DFT results

Crystal  Space group  Method  Remark  Result
CaZnP  C2/m  r2SCAN0  -  computed E$_{g}$^dir 2.080 eV
V$_{3}$GeS$_{8}$  Immm  MACE-MPA-0 (machine-learned potential)  doubtful: the cell and its end members may not have kept one structure  enthalpy of mixing ΔH$_{mix}$ from the P42/mnm end members VS$_{2}$ and GeS$_{2}$ 9.887 meV atom⁻¹